Simulation summary

According to PET-OMat-S (machine-learned potential), CuCrS2 [R-3m, #166] has an E_f of -0.50 eV/atom.
At the GGA-PBEsol level, Li2MnTa3O8 [R3m, #160] shows an a of 5.945 angstrom, a lattice parameter c of 15.51 angstrom, a crystal density of 7.761 g/cc, an average nearest-neighbor distance ⟨dNN⟩ of 1.997 angstrom, a shortest bond length from Ta to its first coordination sphere of 2.024 angstrom and a longest Ta bond length in the first coordination shell of 2.131 angstrom.
At the GGA-PBEsol level, Ge4S2SeTe [Cm] (+1.5% uniaxial strain along [001]) shows an a of 13.38 angstrom, a unit cell dimension b of 3.908 angstrom, a lattice parameter c of 6.812 angstrom, a crystal density of 5.298 g/cc, an average nearest-neighbor distance ⟨dNN⟩ of 2.579 angstrom and a shortest bond length from Ge to its first coordination sphere of 2.461 angstrom.
According to GGA-PBE, CoNiGeSi [Pmc21, #26] (-1.5% (100) biaxial strain) has an average volume per atom of 12.7 Å³/atom.
At the GGA-PBEsol level, CoCuAl2 [Pmc21] shows an average volume per atom of 12.3 Å³/atom.
According to LDA, ZrSn2GeSi2N8 [Pm, #6] (under uniaxial strain of -1.5% in the [001] direction) (remark: doubtful) has a hole effective mass (harmonic mean over directions) of 2.074 m0.
At the GGA-PBE level, LuIn3 [Pm-3m, #221] shows an electronic DOS in a window of about ±0.2 eV centered on the Fermi energy of 0.407 states/eV per atom, a shear modulus (VRH average) of 22.24 GPa, an aggregate Young's modulus Y (VRH) of 58.54 GPa, a C11 of 80.46 GPa, a C12 of 39.46 GPa and a C44 of 23.47 GPa.
According to MACE-MPA-0 (machine-learned potential), Cd3SSe2 [Cm] (-1% uniaxial strain along [001]) has an average volume per atom of 28.8 Å³/atom.